We ran PET-OMat-S (machine-learned potential) on Ti3Ir (space group Immm) and found that its formation energy from the elements is -0.57 eV per atom.
When a (11-20) slab of BeCd4SSe4 (space group R3m, #160) (4.1 Å thick) is calculated with DFT-HSE06, the CBM depth below vacuum is 3.44 eV.
We ran DFT-PBEsol on WVO4 (tungsten vanadium oxide) (space group P-421m, #113) and found that its bulk modulus K is 280 GPa.
When a neutral vacancy on the S sublattice in SrH2S2 (space group P-3m1, #164) (supercell of 45 atoms) is calculated with SCAN+rVV10, the calculated largest spacing between adjacent energy levels near the Fermi level is 3.829 eV and the calculated HOMO-LUMO gap is 3.829 eV.
We ran DFT-PBEsol on a (100) slab of Ta3Ge2 (tantalum germanide) (space group P4/mbm, #127) (13.6 Å thick) and found that its surface energy σ is 2.26 J/m².
When thortveitite-type indium disilicate is calculated with DFT-r2SCAN, the bulk modulus K is 171 GPa.
We ran MEAM (force field) on Pt5Al (space group P-62m) and found that its bulk modulus K is 278 GPa.
When a (100) slab of TiNbMoCo intermetallic (space group Imm2, #44) (9.6 Å thick) is calculated with DFT-PBEsol, the surface energy σ is 2.75 J/m².